{"compound": "Fm-3m Ni(111) on F-43m BeSe(111)A", "method": "r2SCAN+rVV10 with HSE06 band edges", "remark": "this method failed a lab check: a barrier's change between two metals on one substrate", "electron barrier height [eV]": 1.52, "hole barrier height [eV]": 1.81}
{"compound": "film of Sr3SnO (110) [Pm-3m] on zinc selenide (110) [F-43m]", "method": "r2SCAN+rVV10 with HSE06 band edges", "remark": "this method failed a lab check: a barrier's change between two metals on one substrate", "electron barrier height [eV]": 0.35, "hole barrier height [eV]": 1.99}
{"compound": "Sc2Pt on InAlP2(110)", "method": "r2SCAN with HSE06 band edges", "remark": "this method failed its lab check", "electron barrier height [eV]": 0.85, "hole barrier height [eV]": 1.39}
{"compound": "C2/m Ni3Sn4(001) on P-62m SrAs(10-10)", "method": "r2SCAN+rVV10 with HSE06 band edges", "remark": "this method failed a lab check: a barrier's change between two metals on one substrate", "electron barrier height [eV]": -0.04, "hole barrier height [eV]": 0.62}
{"compound": "C49-TiSi2 in contact with silicon (100), with Ba segregated at the interface", "method": "r2SCAN with HSE06 band edges", "remark": "this method failed its lab check", "electron barrier height [eV]": 0.09, "hole barrier height [eV]": 1.03}
{"compound": "interface between Ti0.8Zn0.2O1.8 and 1L-WS2", "method": "r2SCAN with hybrid band edges", "remark": "a learned potential made the glass; this method failed its lab check", "electron injection barrier [eV]": 0.301, "hole injection barrier [eV]": 2.275}
{"compound": "CaSn3 in contact with zinc telluride (001)", "method": "r2SCAN with HSE06 band edges", "remark": "this method failed its lab check", "electron barrier height [eV]": 0.30, "hole barrier height [eV]": 1.66}
{"compound": "cobalt distannide in contact with 4H-SiC (000-1)", "method": "r2SCAN with HSE06 band edges", "remark": "this method failed its lab check", "electron barrier height [eV]": 1.56, "hole barrier height [eV]": 1.57}
{"compound": "ScCo2 on Ge(001)", "method": "r2SCAN with HSE06 band edges", "remark": "this method failed its lab check", "electron barrier height [eV]": 0.29, "hole barrier height [eV]": 0.36}
{"compound": "yttrium diboride in contact with gallium nitride (10-10)", "method": "r2SCAN with HSE06 band edges", "remark": "this method failed its lab check", "electron barrier height [eV]": 0.82, "hole barrier height [eV]": 2.33}
{"compound": "interface between ruthenium (0001) and antimony trioxide (100) (valentinite structure)", "method": "r2SCAN+rVV10 with HSE06 band edges", "electron barrier height [eV]": 1.33}
{"compound": "RhBi on 4H-SiC(000-1)", "method": "r2SCAN with HSE06 band edges", "remark": "this method failed its lab check", "electron barrier height [eV]": 0.99, "hole barrier height [eV]": 2.14}
{"compound": "thulium in contact with beryllium telluride (110)", "method": "r2SCAN with HSE06 band edges", "remark": "this method failed a lab check: a barrier's change between two contacts on one III–V crystal; this method failed a lab check: a barrier's change between two nitrides or other such compounds on Si or Ge; 4f levels left out", "electron barrier height [eV]": 0.94, "hole barrier height [eV]": 1.47}
{"compound": "vanadium nitride in contact with zinc sulfide (110)", "method": "r2SCAN with HSE06 band edges", "remark": "this method failed a lab check: a barrier's change between two contacts on one III–V crystal; this method failed a lab check: a barrier's change between two nitrides or other such compounds on Si or Ge", "electron barrier height [eV]": 1.39, "hole barrier height [eV]": 1.97}
{"compound": "Pt3In in contact with aluminum nitride (000-1)", "method": "r2SCAN with HSE06 band edges", "remark": "this method failed its lab check", "electron barrier height [eV]": 3.74, "hole barrier height [eV]": 1.87}
{"compound": "WN on In2AsP(001)", "method": "r2SCAN with HSE06 band edges", "remark": "this method failed its lab check", "electron barrier height [eV]": -0.22, "hole barrier height [eV]": 0.97}
{"compound": "Y2Au in contact with germanium (110)", "method": "r2SCAN with HSE06 band edges", "remark": "this method failed its lab check", "electron barrier height [eV]": 0.41, "hole barrier height [eV]": 0.25}
{"compound": "interface between gold (111) and strontium orthotitanate (001) (K2NiF4 structure)", "method": "r2SCAN+rVV10 with HSE06 band edges", "electron barrier height [eV]": 1.84}
{"compound": "film of iridium monosilicide (101) [Pnma] on AlInN2 (010) [Pmc21] [wurtzite (10-10)]", "method": "r2SCAN+rVV10 with HSE06 band edges", "remark": "this method failed a lab check: a barrier's change between two metals on one substrate", "electron barrier height [eV]": 0.22, "hole barrier height [eV]": 2.29}
{"compound": "1L-HfS2/titanium (0001) interface", "method": "r2SCAN+rVV10 with HSE06 band edges", "remark": "the sheet didn't stay whole; this method failed a lab check: a barrier's change between two contacts, against spectra", "electron barrier height [eV]": 0.604, "hole barrier height [eV]": 1.449}
{"compound": "interface between palladium (111) and BaO-terminated barium stannate (001) (cubic perovskite structure)", "method": "r2SCAN+rVV10 with HSE06 band edges", "electron barrier height [eV]": 0.47}
{"compound": "film of vanadium nitride (100) [Fm-3m] on copper scandium oxide (10-10) [P63/mmc]", "method": "r2SCAN+rVV10 with HSE06 band edges", "remark": "this method failed a lab check: a barrier's change between two metals on one substrate", "electron barrier height [eV]": 1.67, "hole barrier height [eV]": 1.98}
{"compound": "indium in contact with Cd2SeTe (001)", "method": "r2SCAN with HSE06 band edges", "remark": "this method failed a lab check: a barrier's change between two contacts on one III–V crystal; this method failed a lab check: a barrier's change between two nitrides or other such compounds on Si or Ge", "electron barrier height [eV]": -0.12, "hole barrier height [eV]": 1.22}
{"compound": "interface between CuZn (110) and aluminum fluoride (11−20) (rhombohedral trifluoride structure)", "method": "r2SCAN+rVV10 with HSE06 band edges", "electron barrier height [eV]": 1.60}